{"compound": "boron nitride (BN)", "system": "primary N recoil, hexagonal BN structure, atom with 3 B neighbours, 192 atoms at 0 K, lattice from r2SCAN+rVV10, recoil direction [0.76 -1 0.24 -0.22] (24° from a bond), passing 0.6 Å from the B atom 1.3 Å along the path, one run with a 32.6 eV recoil", "method": "RPBE on r2SCAN geometries", "remark": "not checked against measurements", "stored energy E_stored of the displacement damage after structural relaxation [eV]": 8.89}